{"formula": "NiAgCu2", "sg": "P4mm", "xc": "r²SCAN", "lattice constant a [Å]": 2.745, "lattice constant c [Å]": 6.714, "density [g/cm³]": 9.640, "mean distance to the nearest neighbour [Å]": 2.499, "shortest distance between two atoms [Å]": 2.425}
{"formula": "SnGe", "sg": "R-3m", "case": "(0001)-oriented surface, H-terminated 21.5 Å slab", "xc": "GGA-PBE", "distance between the film's outermost nuclei other than H [Å]": 18.51, "shortest distance between two atoms other than H [Å]": 2.487}